Compound	Symmetry	System	Functional	Remark	Result
Al2BAs3	Imm2	[001]–[100] shear strain: +2.25%	DD-r²SCANH	-	calculated minimum vertical band gap 1.812 eV
TiFe4In	F-43m	under biaxial strain of +0.8% in the (111) plane	WC	doubtful	net magnetization 1.05 μB/atom